{"formula": "amorphous SiO2 terminated with free OH groups at 1.4 per nm²", "case": "etch step (*O)3Si(OH) + HF(g) → (*O)3SiF + H2O(g) (HF replacing OH), reacting Si initially has O nearest neighbors at 1.62, 1.64, 1.64 and 1.66 Å and loses its bond to the one at 1.62 Å, 1.45 nm² cell", "xc": "transition-state theory on HSE06-D3(BJ)//r2SCAN+rVV10 with a ωB97M-V cluster correction", "remark": "r2SCAN+rVV10 missed its lab check on barriers; one patch of a glass that a learned potential made; one site of one small amorphous model; other bonds change too; the surface is metastable, as it has a lower form", "log₁₀ of the barrier-crossing rate (s⁻¹ per free site) from the gas phase at 25 °C and 1 Torr": -9.6, "log₁₀ of the barrier-crossing rate (s⁻¹ per free site) from the gas phase at 250 °C and 1 Torr": -4.6, "log₁₀ of the barrier-crossing rate (s⁻¹ per free site) from the gas phase at 600 °C and 1 Torr": -1.9, "log10 of the rate constant in s⁻¹ for reaction from the adsorbed state at 25 °C": -5.0, "log10 of the rate constant in s⁻¹ for reaction from the adsorbed state at 250 °C": 2.1, "log10 of the rate constant in s⁻¹ for reaction from the adsorbed state at 600 °C": 5.9}
{"formula": "dimerized Si(100)-(2×1) with one terminal Si-H bond per dimer atom", "case": "etch step (*O)2(*SiH)SiH + HCl(g) → (*O)(*SiH)SiHCl + *OH (HCl breaking the Si-O back bond; O inserted in two of its back bonds), 1.18 nm² supercell", "xc": "transition-state theory on HSE06-D3(BJ)//r2SCAN+rVV10 with a ωB97M-V cluster correction", "remark": "r2SCAN+rVV10 missed its lab check on barriers", "log₁₀ of the barrier-crossing rate (s⁻¹ per free site) from the gas phase at 25 °C and 1 Torr": -5.4, "log₁₀ of the barrier-crossing rate (s⁻¹ per free site) from the gas phase at 250 °C and 1 Torr": -2.1, "log₁₀ of the barrier-crossing rate (s⁻¹ per free site) from the gas phase at 600 °C and 1 Torr": -0.3, "log10 of the rate constant in s⁻¹ for reaction from the adsorbed state at 25 °C": 0.0, "log10 of the rate constant in s⁻¹ for reaction from the adsorbed state at 250 °C": 5.0, "log10 of the rate constant in s⁻¹ for reaction from the adsorbed state at 600 °C": 7.6}